Simulation summary

According to r²SCAN+U, the (11$\bar{1}$) facet of monoclinic lanthanum molybdenum oxide (LaMoO$_{4}$) (space group C2/c) (outermost layer a half layer of O, subsurface Mo, O, O, La, O, O, La, O, O, Mo, 2 O and Mo) has a directionally averaged tensile surface stress of -1.2 N/m.

At the r²SCAN+rVV10 level, monoclinic Ba$_{7}$SrPt$_{3}$ intermetallic (space group Cm) shows a calculated single-layer band gap of 0.00 eV.

At the HSE level, Al replacing Sn in triclinic Ca$_{2}$O$_{10}$Si$_{2}$SnTi (space group P$\bar{1}$) shows an E(+/0) - E$_{VBM}$ of 1.15 eV, an E$_{CBM}$ - E(+/0) of 3.89 eV, an E(0/−) - E$_{VBM}$ of 1.36 eV and an E$_{CBM}$ - E(0/−) of 3.69 eV.

According to r²SCAN with HSE06 band edges, Sr vacancy in Sr2GaSbO6 (space group I4/m) has an E(−/2−) - E$_{VBM}$ of 1.03 eV and an E$_{CBM}$ - E(−/2−) of 2.20 eV.